Calculated properties

1. MgIn2SnAs4 (I-42m, No. 121), zirconium-on-indium substitution (Zr_{In}): r²SCAN+rVV10 with HSE06 band edges transition level ε(+/0) measured from the VBM 0.91 eV, transition level ε(+/0) measured down from the CBM 0.01 eV
2. Cd4TeSe3 (Pmm2, No. 25), fluorine-on-tellurium substitution (F_{Te}), at the defect's most favorable μ limit: r²SCAN+rVV10 with HSE06 band edges (remark: further charges may be stable) ΔEf(q = +1) with the Fermi energy at the VBM 0.26 eV, ΔEf(q = -1) with the Fermi energy at the VBM 2.75 eV
3. δ-GaSe (P63mc), I on Se's site, site 2a at 0 0 0.36, in the growth that favours it most: r²SCAN+rVV10 with HSE06 band edges defect formation energy at mid-gap 1.43 eV
4. Zn2InGa2 (001) surface (I4/mmm, No. 139), terminated by In over Zn and, on the other side, terminated by Zn over 2 Ga: DFT-r2SCAN mean specific surface energy 0.93 J m-2, mean tensile surface stress averaged over in-plane directions -0.1 N/m
5. chalcopyrite AgAlS2, silver self-interstitial (Ag_{i}), at the defect's most favorable μ limit: r²SCAN with HSE06 band edges ΔEf(q = +1) with the Fermi energy at the VBM -0.10 eV, ΔEf(q = -1) with the Fermi energy at the VBM 5.79 eV
6. monoclinic ZrO2 (P21/c), Ge on Zr's site next to N on O's site: DFT-HSE06 metastable transition level ε(0/-) measured from the VBM 1.85 eV, metastable transition level ε(0/-) measured down from the CBM 3.35 eV, metastable transition level ε(-/2-) measured from the VBM 4.42 eV, metastable transition level ε(-/2-) measured down from the CBM 0.79 eV, metastable transition level ε(2-/3-) measured from the VBM 3.99 eV, metastable transition level ε(2-/3-) measured down from the CBM 1.21 eV
7. Ba2CaWO6 (I4/m, No. 87), calcium-on-tungsten antisite defect (Ca_{W}): r²SCAN with HSE06 band edges (remark: further charges may be stable) transition level ε(-/2-) measured from the VBM 1.86 eV, transition level ε(-/2-) measured down from the CBM 2.46 eV, transition level ε(2-/4-) measured from the VBM 2.26 eV, transition level ε(2-/4-) measured down from the CBM 2.07 eV
8. kappa-Al2O3, beryllium-on-aluminum substitution (Be_{Al}), Wyck. 4a, frac. coords. 0.18 0.35 0.2, most defect-favoring growth limit: r²SCAN with HSE06 band edges (remark: further charges may be stable) ΔEf(q = 0) with the Fermi energy at the VBM 1.73 eV, ΔEf(q = -1) with the Fermi energy at the VBM 3.36 eV
9. MgIn3 (Pm-3m), (110) surface, ending in MgIn over 2 In: DFT-r2SCAN vacuum work function 3.78 eV
10. MgCd2ZnSe4 (I-4, No. 82), vacancy on the cadmium sublattice (V_{Cd}), Wyckoff position 2c at (0, 0.5, 0.25), growth conditions giving the defect its lowest formation energy: r²SCAN+rVV10 with HSE06 band edges ΔEf(q = +2) with the Fermi energy at the VBM 1.51 eV, ΔEf(q = 0) with the Fermi energy at the VBM 2.56 eV, ΔEf(q = -1) with the Fermi energy at the VBM 2.85 eV, ΔEf(q = -2) with the Fermi energy at the VBM 4.13 eV
11. RbSbBrF3 (P-1), F vacancy, site 2i at 0.22 0.26 0.7: r²SCAN with HSE06 band edges ZPL position for hole capture by a center of charge 0 2.63 eV, reorganisation energy λ for hole capture by a centre of charge 0 1.93 eV, average phonon energy ⟨ħω⟩ for hole trapping at a defect of charge 0 16 meV, Huang–Rhys factor S (lower bound, hole capture, q = 0) 122.9, classical nonradiative hole-trapping barrier (defect charge 0 before capture) 0.06 eV
12. BaAgInGe2 (101) surface (I-4m2, No. 119), terminated by a half-occupied layer of Ba over In: DFT-r2SCAN vacuum work function 2.86 eV
13. TlBF4 (001) surface (Pnma, No. 62), terminated by F over F and Tl: DFT-r2SCAN surface formation energy 0.12 J m-2
14. InGaZnO4 (P2/m, No. 10), nitrogen–zinc defect pair (N_{O}–Zn_{Ga}), alloy in an ordered configuration: DFT-HSE06 (remark: the host may rearrange around N_O–Zn_Ga(+2)) metastable transition level ε(2+/+) measured from the VBM 1.61 eV, metastable transition level ε(2+/+) measured down from the CBM 1.37 eV
15. Au2(SeO3)2(SeO4) (Cmc21, No. 36), nitrogen-on-oxygen substitution (N_{O}), on the 8b lattice site at 0.17, 0.28, 0.54: DFT-HSE06 (remark: further charges may be stable) transition level ε(+/0) measured from the VBM 1.72 eV, transition level ε(+/0) measured down from the CBM 0.95 eV
16. arsenopyrite-type RhP2, arsenic-on-phosphorus substitution (As_{P}), 4e position (0.34, 0.62, 0.13), grown under conditions most conducive to this defect: r²SCAN with HSE06 band edges ΔEf(q = 0) with the Fermi energy at the VBM 0.07 eV
17. Al0.867Ru0.133P (F-43m, No. 216), disordered solid solution: DFT-HSE06 calculated band gap 0.49 eV
18. Bi2OS2 (P4/nmm, No. 129), interstitial hydrogen atom (H_{i}), at the defect's most favorable μ limit: r²SCAN+rVV10 with HSE06 band edges ΔEf(q = +1) with the Fermi energy at the VBM -0.07 eV, ΔEf(q = 0) with the Fermi energy at the VBM 1.21 eV, ΔEf(q = -1) with the Fermi energy at the VBM 3.16 eV
19. HgCdS2 (Pmn21, No. 31), vacancy on the sulfur sublattice (V_{S}), site at 0 0.08 0.62, multiplicity 2, Wyckoff letter a: r²SCAN+rVV10 with HSE06 band edges (remark: further charges may be stable) transition level ε(2+/0) measured from the VBM 0.64 eV, transition level ε(2+/0) measured down from the CBM 0.60 eV
20. Ba2CoO4 (Pnma), (101) surface, ending in 2 O over Ba, from the bulk band edges: DFT-HSE06 ionisation energy 5.58 eV
21. HfSiO4 (I41/amd, No. 141), phosphorus–vacancy defect pair (P_{Si}–V_{Hf}): DFT-r2SCAN (remark: the host may rearrange around P_Si–v_Hf(+1); P_Si–v_Hf can rearrange into a lower defect) transition level ε(+/-) measured from the VBM 0.52 eV
22. TaPd (P4/nmm, No. 129), Ba at infinite dilution: DFT-r2SCAN (remark: it replaces Ta) enthalpy of solution at saturation 4.52 eV, solute-induced volume change 13.3 Å³ per solute atom
23. α-MoO3 (100) surface (Pnma, No. 62), terminated by O over Mo: r²SCAN+rVV10 cleavage energy 26.4 meV Å⁻², direction-averaged surface stress (tensile positive) 0.5 N/m
24. ZnBeTe2 (100) surface (Pmn21, No. 31), terminated by ZnBeTe2 over ZnBeTe2: r²SCAN+rVV10 shift of the outer Zn atoms toward the vacuum, relative to the slab midplane -0.46 Å, shift of the outer Be atoms toward the vacuum, relative to the slab midplane -0.55 Å